Task: estimate the r²SCAN+rVV10//rev-vdW-DF2 result for *CHNH2 → *CHNH + *H over Ru(0001) (remark: the same calculation in rev-vdW-DF2 missed its lab check).
Answer: activation energy (E_a) relative to the adsorbed reactant state 1.03 eV

Q: What does rev-vdW-DF2 give for the reaction cyclo[CH2CH2CH2CH2CH2]* → cyclo[CH2CH2CH2CH2CH]* + H* on Al-terminated γ-TiAl(110) (remark: this method missed its lab check)?
A: The activation energy (E_a) relative to the adsorbed reactant state is 1.41 eV and the TS energy vs. gas-phase reactant is 1.05 eV.